DFT results

rev-vdW-DF2 run on AgGaSe2 (P3m1) finished: density of states within about 0.4 eV of the Fermi energy = 0.189 states/eV per atom